Pt3CoSi4 in P21/m, no. 11, (010) biaxial strain, ε = +1% by LDA => electronic density of states near the Fermi level (within about 0.4 eV) 0.257 states/eV per atom, energy difference ΔE with respect to the unstrained lattice 2.295 meV atom⁻¹, average in-plane stress (tensile positive) 2.458 GPa